free pair of neutral calcium and silver atoms, lowest-energy electronic solution found, vs. two non-interacting atoms / scalar-relativistic CCSD(T) (remark: not checked against measurements) / interaction potential at an internuclear distance of 2.2 Å 0.146 eV / interaction potential at an internuclear distance of 2.4 Å -0.632 eV
the reaction SiBrCl3* → SiCl3* + Br* on Si-terminated tetragonal WSi2(112) / r²SCAN+rVV10//rev-vdW-DF2 (remark: the same calculation in rev-vdW-DF2 missed its lab check) / reaction barrier measured from the adsorbed reactant 0.49 eV / apparent activation energy relative to the gas-phase reactant 0.03 eV
Me-amd-covered Co/Si-terminated CoSi(100), 1.56 nm² cell, Me-amd: N,N'-dimethylacetamidinate / RPBE//rev-vdW-DF2 (remark: not checked against measurements; at best metastable in rev-vdW-DF2; a forced packing, past saturation) / coverage-dependent average formation energy per adsorbate, θ = 4.5 nm⁻², relative to CH4, NH3 and H2 in the gas phase 6.38 eV
Chevrel-phase lanthanum molybdenum sulfide, after r2SCAN structural relaxation / r2SCAN / a-axis ρ₀λ figure of merit in the constant-mean-free-path approximation 85.8 ×10⁻¹⁶ Ω m² / product of bulk resistivity and electron mean free path for current along c, with constant mean free path 26.4 ×10⁻¹⁶ Ω m² / ρλ (constant λ, from direction-averaged σ) 49.1 ×10⁻¹⁶ Ω m²